Computed values

[DFT (r2SCAN)] amorphous multicomponent oxide with In, Ga and Zn cations in a mole ratio of 1:2:1, In atom (bonded to 6 O; 3.87 Å from the defect) at an O vacancy (charge +2; the missing O was bonded to 1 In and 2 Ga; nearest metals Ga at 2.1 Å, In at 2.4 Å, Ga at 2.5 Å, Ga at 3.2 Å and Ga at 3.4 Å) (remark: not checked against measurements; a learned potential made the glass; without the cell's charged background, about 0.2 eV higher per unit of positive charge; with the core hole its sign may differ): initial-state ΔBE(In 1s) vs. the In mean in the defect-free film = 0.43 eV, ΔE_B(In 1s, initial state) with respect to the same site in the defect-free cell = 0.23 eV
[transition-state theory on optB88-vdW//r2SCAN+rVV10] hydroxylated m-ZrO2(-111) with 4.5 bridging OH/nm², bis(ethylcyclopentadienyl)ruthenium adsorbed on a full inhibitor layer of butanethiol (bound by BuSH + OH* → C4H9S* + H2O; 3.0 per nm²), cell footprint 1.33 nm², gas pressure set to 10 Pa (remark: not checked against measurements; with estimated vibrations): log₁₀ of the equilibrium fractional surface coverage of the undissociated molecule at 250 °C, reactions excluded = -4.5
[r2SCAN+rVV10] amorphous Al2O3 with 7.2 OH per nm², surface O atom (bonded to H and 2 Al; donating an H bond to O; 2.5 Å below the adsorbate-free surface's top heavy atom) beside intact adsorbed InMe3, coverage 0.90 per nm² (remark: one small patch, and a learned potential made the glass; the surface is metastable, as it has a lower form; at best metastable, as a reacted form is lower; a bond of the surface opens): d_O-H = 1.02 angstrom, min. O-Al bond distance = 1.78 angstrom, longest O–Al bond length = 1.79 angstrom, H-bond distance between its own H and the accepting O atom = 1.59 angstrom
[transition-state theory on r2SCAN+rVV10] amorphous InGaZnO4, one He atom, at one cell's bottleneck, in a ring of 1 Ga, 2 In, 1 Zn and 4 O atoms, centred 1.52 Å from the nearest atom of the undisturbed glass, closest contact He to O 2.07 Å (remark: not checked against measurements; a learned potential made the glass; uncertain by an order of magnitude or more; a real film may be far more permeable): decadic logarithm of the gas permeability coefficient in mol·m⁻¹·s⁻¹·Pa⁻¹ for that cell at infinite dilution and 25 °C = -40.9, decadic logarithm of the gas permeability coefficient in mol·m⁻¹·s⁻¹·Pa⁻¹ for that cell at infinite dilution and 200 °C = -30.8, decadic logarithm of the gas permeability coefficient in mol·m⁻¹·s⁻¹·Pa⁻¹ for that cell at infinite dilution and 400 °C = -25.6
[r2SCAN + defect scattering theory] Ru2Al3 (space group I4/mmm), Ru vacancy (VRu) (remark: not checked against measurements): orientationally averaged specific residual resistivity (dilute limit) = 25.9 μΩ cm per at.%, a-axis residual resistivity per atomic percent in the dilute limit = 19.1 μΩ cm per at.%, residual resistivity increase per at.% of defects along [001], dilute limit = 39.5 μΩ cm per at.%
[r2SCAN+rVV10] W(110) (clean surface), tetrakis(ethylmethylamido)hafnium adsorbed on a full inhibitor layer of acetylacetone (enol) (bound by Hacac → C5H7O2* + ½ H2; 2.7 per nm²), less one molecule per cell,, simulation cell cross-section 1.48 nm²: shortest distance from the molecule's H to the surface's W = 2.36 angstrom, z-position of the precursor Hf relative to the top heavy atom of the undisturbed layer = 2.9 angstrom, net QTAIM (Bader) charge of the adsorbed species = -0.01 e
[DFT-PBEsol] hydroxylated bixbyite In2O3(111), with 3.4 bridging OH per nm², band of the bend of OH bonded to three In (the higher in wavenumber of 2 such; 3 modes per cell), 1.8 nm² cell (remark: not checked against measurements; rough, from few k-points): IR band intensity per simulation cell (sum over both field directions parallel to the surface) = 320 km/mol
[RPBE//rev-vdW-DF2] adsorbed HCHO on the Si-terminated (011) surface of MnP-type RhSi (axis convention b < a < c) (remark: the same calculation in rev-vdW-DF2 missed its lab check on binding energies): G_ads (harmonic), 10 Pa, 200 °C = 0.36 eV, G_ads (harmonic), 10 Pa, 300 °C = 0.62 eV, G_ads (harmonic), 10 Pa, 400 °C = 0.87 eV
[PBE0-D3(BJ) on r2SCAN+rVV10 geometries] a-MgAl2O4, reaction Al-O + H2O → Al-OH + H-O of one molecule with one Al-O bond, one bond chosen as representative, 1.78 Å long, coordination 4 O at the attacked Al and 3 Al at the leaving O, angles to the bond at that O 112° and 117° (remark: a learned potential made the glass; the attacked bond doesn't fully break; a higher saddle may lie on the way): calculated E_g(Γ) at the transition state = 5.85 eV
[r2SCAN on HSE06 geometries] α-quartz SiO2, vanadium incorporated on the Si sublattice, charge 0, spin 1/2, about C2 symmetry, nucleus: V with 4 O at 1.76 to 1.77 Å, part of the defect and with the most spin (remark: transition-metal guests' couplings missed their lab check; the orbital term is left out, and may be large): dipolar ⁵¹V hyperfine coupling T (A∥ = a_iso + 2T) = -93.1 MHz
[ωB97X-D3(BJ)] the transition state of the gas-phase protolysis Ru(EtCp)(dmpd) + HCl → Ru(dmpd)Cl + EtCpH, singlet path; EtCpH: 1-ethylcyclopentadiene, dmpd: 2,4-dimethylpentadienyl: length of the breaking Ru–C bond = 2.17 angstrom, bond order (Mayer) of the Ru–C bond undergoing cleavage = 1.88, length of the breaking H–Cl bond = 2.16 angstrom, bond order (Mayer) of the H–Cl bond undergoing cleavage = 0.16, Ru-Cl distance (forming bond) = 3.40 angstrom, Ru–Cl Mayer bond order (forming bond) = 0.16
[DFT (r2SCAN)] TaC (space group Fm-3m), diffusion of interstitial O, at the highest-energy saddle point for 3D diffusion, O coordinated by 1 C and 3 Ta: shortest oxygen-carbon distance = 1.77 angstrom, shortest oxygen-tantalum distance = 2.01 angstrom, distance from O to the nearest ideal C lattice site = 1.46 angstrom, jump length of O = 0.99 angstrom
[r2SCAN+rVV10] amorphous Si3N4 with 4.3 NH2 and 4.3 NH per nm², reaction [C11H19O2]* + Mo(CO)6 → [C11H19O2]Mo(CO)5* + CO at a full inhibitor layer of 2,2,6,6-tetramethyl-3,5-heptanedione (enol) (bound by Hthd + NH2* → C11H19O2* + NH3; 1.7 per nm²), 1.16 nm² cell (remark: one patch of a glass that a learned potential made; the slab has a lower form): reacting Mo–O bond distance at the saddle point = 2.73 angstrom, reacting Mo–C bond distance at the saddle point = 2.78 angstrom
[r2SCAN+rVV10] CH2 adsorbed on TiN(111), with a full layer of NH in the places of the next N, coverage 1.08 per nm², intact (remark: an idealized termination; at best metastable, as a reacted form is lower in r2SCAN+rVV10): energy cost of deforming the surface to its adsorbed geometry = 1.23 eV, adsorbate preparation energy = 0.18 eV, interaction energy of the deformed adsorbate and surface = -3.71 eV, change in nonlocal dispersion energy on adsorption = -0.16 eV, zero-point vibrational energy difference upon adsorption = 0.26 eV, highest-frequency harmonic mode of the adsorbate = 3055 cm^-1
[DFT (r2SCAN)] InGaZnO4 (R3m) with Al on 11.1% of the Ga sites (1.4×10²¹ cm⁻³), crystal with Ga and Zn in separate layers, periodic array of neutral dopants, at the undoped r2SCAN lattice, no spin-orbit coupling (remark: the same calculation in HSE06 missed its lab check): calculated doping-induced change in the separation of the host-like conduction and valence band edges = 0.053 eV
[ωB97X-D3(BJ)] gaseous SnMe2(tBu)⁻, singlet, anion of: (tert-butyl)dimethyltin: ZPVE = 5.178 eV
[DFT (r2SCAN)] 2H-WSe2 (space group P63/mmc), P on Se's site, 2H polytype, at the measured lattice, charge -1, atom: Se with 3 W at 2.52 Å, 3.3 Å from the defect: ground-state q_Bader(Se) = -0.55 e, defect-induced change in the Bader charge on selenium = -0.01 e
[r2SCAN+rVV10] Pca2₁ Hf0.5Zr0.5O2 with La on 12.5% and W on 6.25% of the cation sites, fully relaxed, single Hf13Zr13La4W2O64 SQS: crystal volume per cation-sublattice site = 35.11 Å³, mean anion polar displacement (fluorite reference) = 0.252 angstrom
[ωB97X-D3(BJ)] gaseous Ge(SiH3)2, name: bis(silyl)germanium: ZPVE = 1.348 eV
[r2SCAN-D4//ωB97X-D3(BJ)] electron-induced loss of a singly charged sulfur cation from gas-phase CrS3 leaving neutral CrS2 and 2 free electrons (remark: not checked against measurements): thermochemical reaction threshold ΔE(0 K) = 13.87 eV
[r2SCAN+rVV10//rev-vdW-DF2] CH3F* ⟶ CH3* + F* at the Si-terminated (011) facet of PtSi (lattice constants b < a < c) (remark: the same calculation in rev-vdW-DF2 missed its lab check): activation energy from the adsorbed reactant = 0.24 eV, transition-state energy relative to the gas-phase reactant = 0.00 eV
[r2SCAN+rVV10 with PBEsol's Born charges and ε∞] SrTiO3 with the perovskite structure, monodomain I4cm phase under -0.5% (001) epitaxial strain, pseudocubic axes chosen so that a ≤ b, 0 K, lattice vectors fixed (remark: this method missed its lab check; functionals disagree over twofold along one direction; functionals disagree on whether it's polar; the cell is polar, so this may be a frozen ferroelectric's response; omits the quantum motion that keeps real SrTiO3 non-polar): average static dielectric constant = 530, static relative permittivity along the film normal = 202, static ε_r (E ∥ a) = 700, static dielectric tensor component ε_bb = 700, c-axis static dielectric constant = 202
[B2GP-PLYP-D3(BJ)//ωB97X-D3(BJ)] the gas-phase dissociative electron attachment e⁻ + RhBr3 → RhBr2⁻ + Br (remark: not checked against measurements; a ground state's spin is unsure): thermochemical reaction threshold ΔE(0 K) = -1.44 eV
[rev-vdW-DF2//r2SCAN+rVV10] fluorinated m-ZrO2(-111), F areal density 18.0 × 10¹⁴ cm⁻², reaction Zr(acac)4* → Zr vacancy + Zr(acac)4(g) at a top Zr atom (originally bonded to already come out onto the surface, 6.4 Å from its site, and has 6 F), with surface reconstruction, 1.33 nm² surface cell (remark: not checked against measurements; a state may be metastable; crowded by its periodic images; includes a rearrangement of the surface; the surface has many rebuilt forms, and lower ones may exist; the surface is metastable, as it has a lower form): desorption energy (E_des) of the etch product = 2.76 eV
[RPBE//rev-vdW-DF2] the reaction Ru(CH2CHCHCH2)(CO)2* → Ru(CO)2* + CH2CHCHCH2* on Ru(0001) (remark: this method puts whole depositions too far uphill): energy change of the surface reaction, each species adsorbed on its own = 0.14 eV
[B3LYP-D4/C-PCM] the aqueous cleavage of the Si-O bond of Si(OH)2F-OSiH3 (a cluster model of SiO2) by water (helped by HF), 3 further explicit waters, etchant at 1 mol/L, associative path (remark: this method missed its lab check): free energy rise between the two structures that determine the ωB97M-V barrier (25 °C) = 70.6 kJ/mol
[HSE06 (partly with r2SCAN force constants) + T-matrix and Boltzmann transport] wurtzite ZnO, Mo incorporated on the Zn sublattice (MoZn), charge state +4, free-carrier scattering neglected, defect concentration 1 × 10²⁰ cm⁻³ (remark: the same calculation in r2SCAN missed its lab check on dopants that give free carriers; the change in the bonds probably reaches beyond the atoms calculated; rough, as an atom is too loosely held to be harmonic): average phonon-defect relaxation rate 1/τ at 1.5 THz, mass mismatch only = 0.23 ns⁻¹, average phonon-defect relaxation rate 1/τ at 2 THz, mass mismatch only = 0.97 ns⁻¹, average phonon-defect relaxation rate 1/τ at 3 THz, mass mismatch only = 13 ns⁻¹, average phonon-defect relaxation rate 1/τ at 4 THz, mass mismatch only = 11 ns⁻¹
[optB88-vdW//rev-vdW-DF2] CCHC(O)CHCC(a) → CCHC(O)CHC(a) + C(a) on the rhodium (211) surface (remark: not checked against measurements): energy change of the surface reaction, each species adsorbed on its own = -0.46 eV
[PBEsol with a finer k-mesh on r2SCAN+rVV10 geometries] a shorted capacitor of wurtzite ZnO (0001) between Al(111) electrodes, 8 cation planes thick, fcc Al strained to fit the film, single domain (remark: the same calculation in HSE06 missed its lab check; an electrode reconstructed; an interface reacted; sensitive to the k-mesh; carriers spilled into the film in r2SCAN+rVV10, so barriers and fields reflect a pinned band edge, not the interface): n-type Schottky barrier with polarisation pointing away from the interface = -0.75 eV, n-type Schottky barrier with polarisation pointing towards the interface = -0.67 eV, p-type Schottky barrier with polarisation pointing away from the interface = 1.45 eV, hole barrier Φ_h at the interface with positive bound polarization charge = 1.37 eV
[r2SCAN+rVV10] Cl-covered Si(001)-2×1, reaction Si2H6(g) + Cl* → SiH3* + SiH3Cl(g) (exchange with a surface group; the two bonds swap partners) at a surface Si atom, periodic surface cell, 2.36 nm² (remark: not checked against measurements; includes a rearrangement after desorption): overall energy barrier including desorption (largest rise from any state to a later one) = 2.37 eV
[ωB97M-V//ωB97X-D3(BJ)] dissociative electron capture by gaseous ReCl3 to give ReCl2 + Cl⁻ (remark: not checked against measurements): thermochemical reaction threshold ΔE(0 K) = -0.26 eV
[r2SCAN+rVV10//rev-vdW-DF2] the reaction WO2Cl2* + SiI3* → WO2Cl* + SiClI3* on Si-terminated tetragonal WSi2(112) (remark: this method puts whole depositions too far uphill; an adsorbate has partly split): energy change of the surface reaction, each species adsorbed on its own = 0.48 eV